Within PBE+rVV10L, MoN (I4/mmm) is found to have a DOS within ~0.2 eV of E_F of 0.469 states/eV per atom, an average v_F of 4.676 10⁵ m/s and a relative energy vs. the P63mc polymorph of 287.8 meV/atom. cubic Pt3Ga (Pm-3m) (in the unit cell of Fe3Ga) was studied in AM05, where its DOS within ~0.2 eV of E_F equals 0.393 states/eV per atom and its average v_F equals 4.975 10⁵ m/s. monoclinic Pt2ZnCoO4 (P2/m) was studied in DFT-LDA (remark: doubtful: the average over energy may be far from the value at the Fermi level itself, and can even change the other way), where its DOS within ~0.2 eV of E_F equals 0.596 states/eV per atom. orthorhombic TiVO4 (Cmmm) was studied in DFT-LDA, where its DOS within ~0.2 eV of E_F equals 0.473 states/eV per atom, its degree of spin polarisation around E_F equals 95.09 % and its maximum spin magnetic moment on a single atom equals 0.997 μB. Within TPSS, orthorhombic TaVWN3 (Amm2) (uniaxial strain ε = +1.2% along [001]) is found to have a DOS within ~0.2 eV of E_F of 0.432 states/eV per atom. cubic NiPd (Pm-3m) was studied in PW91, where its DOS within ~0.2 eV of E_F equals 1.406 states/eV per atom, its average v_F equals 2.894 10⁵ m/s, its degree of spin polarisation around E_F equals -60.63 % and its maximum spin magnetic moment on a single atom equals 0.820 μB. Within GGA-PBE, L12 La3In (Pm-3m) (biaxially strained by +2% in the (110) plane) is found to have a DOS within ~0.2 eV of E_F of 1.483 states/eV per atom, an energy relative to the unstrained structure of 5.535 meV/atom and a mean in-plane normal stress in the tension-positive convention of 1.324 GPa. Sn2GeC (P-4m2) (+1% biaxial strain in the (001) plane) was studied in GGA-PBE (remark: doubtful), where its DOS within ~0.2 eV of E_F equals 0.176 states/eV per atom. Within vdW-DF-cx, trigonal Ga2SSe2 (P3m1) (under an applied pressure of 3 GPa) is found to have a DOS within ~0.2 eV of E_F of 0.250 states/eV per atom. Within GGA-PBE, rhombohedral CoCuSi4 (R-3m) (under an applied pressure of 2 GPa) is found to have a DOS within ~0.2 eV of E_F of 0.269 states/eV per atom. monoclinic IrNi3Si4 (Pm) (biaxially strained by +1% in the (100) plane) was studied in GGA-PBE, where its DOS within ~0.2 eV of E_F equals 0.278 states/eV per atom and its mean in-plane normal stress in the tension-positive convention equals 2.265 GPa. TiSi2 (Fm-3m) was studied in DFT-LDA, where its DOS within ~0.2 eV of E_F equals 1.155 states/eV per atom, its average v_F equals 3.303 10⁵ m/s and its maximum spin magnetic moment on a single atom equals 0.000 μB. orthorhombic Zr2VRu3Si3 (Amm2) (biaxially strained by +2.4% in the (001) plane) was studied in GGA-PBE, where its DOS within ~0.2 eV of E_F equals 0.681 states/eV per atom, its degree of spin polarisation around E_F equals 25.10 %, its maximum spin magnetic moment on a single atom equals 0.998 μB, its energy relative to the unstrained structure equals 17.70 meV/atom and its mean in-plane normal stress in the tension-positive convention equals 7.370 GPa. trigonal RuNiBi2 (P-3m1) (biaxially strained by +1.6% in the (0001) plane) was studied in GGA-PBEsol, where its DOS within ~0.2 eV of E_F equals 0.785 states/eV per atom. Within PW91, rhombohedral V2CSi (R-3m) (remark: doubtful: the average over energy may be far from the value at the Fermi level itself, and can even change the other way) is found to have a DOS within ~0.2 eV of E_F of 0.991 states/eV per atom. tetragonal TiTaRu2 (P4/mmm) was studied in r²SCAN (remark: doubtful: the average over energy may be far from the value at the Fermi level itself, and can even change the other way), where its DOS within ~0.2 eV of E_F equals 0.734 states/eV per atom.